Simulation summary

[r²SCAN+rVV10] pseudomorphic Ta on clean MgO(100), 2 monolayers: vacuum level relative to the Fermi level = 4.86 eV, d_min between first-ML atoms and substrate O = 2.37 angstrom, net atomic charge from Bader analysis, per first-layer atom = 0.01 e, unsigned Hirshfeld spin moment per atom in the outermost layer = 0.00 μ_B, ε_d − E_F (top layer) = 1.00 eV
[r²SCAN+rVV10] SiCl4 on hydroxylated α-cristobalite SiO2(101) with 4.9 Q3 silanols per nm², molecular adsorption, coverage 0.61 nm⁻²: Bader charge on the adsorbate (net, positive for electron loss) = 0.01 e, adsorbate-induced shift of the vacuum level = 0.01 eV
[transition-state theory on optB88-vdW//r²SCAN+rVV10] amorphous HfO2 surface with an OH density of 6.7 nm⁻², reaction [C4H9S]* + HfCp2Cl2 → Cl* + [C4H9S]Hf(C5H5)2Cl (HfCp2Cl2 = dichlorobis(cyclopentadienyl)hafnium) at a full inhibitor layer of butanethiol (bound by BuSH + OH* → C4H9S* + H2O; 3.3 per nm²), at a gas pressure of 10 Pa, in a 1.19 nm² simulation cell (remark: not checked against measurements; an unconfirmed saddle; one patch of a glass that a learned potential made; the separated products may be too high; with estimated vibrations): log10(r_net / s⁻¹) per site at 150 °C, competing reactions neglected = -3.9, log10(r_net / s⁻¹) per site at 250 °C, competing reactions neglected = -2.6, log10(r_net / s⁻¹) per site at 350 °C, competing reactions neglected = -2.4
[r²SCAN+rVV10 with HSE06 band edges + a hydrogenic model with r²SCAN's band mass] rhombohedral Sb2Te3 (R-3m), P_Te defect, Wyckoff position 6c, coordinated by 3 Sb at an average distance of 3.00 Å (remark: an unsure finite-size correction; spin-orbit coupling matters here, and is left out; this method missed its lab check): (0/-) defect level above the top of the valence band = 0.00 eV, (0/-) defect level below the bottom of the conduction band = 0.43 eV
[r²SCAN+rVV10 on r²SCAN geometries] Ni atom dissolved interstitially in amorphous SiO2, q = -1 e, Fermi level in mid-gap, arithmetic mean over the global-minimum sites of the cells (remark: not checked against measurements; a learned potential made the glass): insertion energy relative to bulk Ni = 4.62 eV, solution energy relative to a free Ni atom = -0.23 eV
[DFT-HSE06] interstitial O in amorphous In-Ga-Zn oxide (In:Ga:Zn = 2:3:1), at a site where it rests at charge 0 as a peroxide ion, with O bonded to Ga at 2.11 Å, In at 2.20 Å, In at 2.54 Å, and O bonded to Ga at 2.16 Å, In at 2.17 Å, In at 2.48 Å (remark: a learned potential made the glass; not checked against measurements, and a related check on crystals missed; the RPA puts such levels lower in energy; one site in one model; includes a lasting rearrangement of the glass): (0/2-) defect level below the bottom of the conduction band = 1.24 eV
[RPBE] aluminum solute at the Σ9 (221)[1-10] coincidence-site-lattice symmetric tilt boundary in bcc molybdenum, one segregated atom for every 0.89 nm² of boundary (remark: only its sign in r2SCAN was checked against measurements): ΔW_sep per solute atom (Rice-Wang), solute at the most stable site of either fracture surface, negative for embrittlement = -0.43 eV
[DFT-HSE06] a Si vacancy near the interface of SiO2 on Si(001) under 1.5% biaxial tension, 7.6 Å into the Si from interface 1, at a site bonded to 4 Si (remark: one site in one model; one charge is only metastable; this method missed its lab check): +2/+1 trap level above the silicon valence band edge = -0.35 eV, (+2/+1) charge transition level below the CBM of Si = 1.22 eV, E_t − E_v (+2/+1), a-SiO2 = 3.15 eV, trap level (+2/+1) below E_C of a-SiO2 = 4.32 eV